Computed values

C at the [1-210](10-12) STGB in hcp Ru (tilt axis [1-210], boundary plane (10-12)), Ru-site substitution, d = 1.3 Å from the GB plane, GB area per solute 0.69 nm² by DFT (r2SCAN) (remark: this method missed its lab check; the solute relaxes over 1 Å off that site) => segregation energy from an interstitial site in bulk Ru (negative if bound) 0.81 eV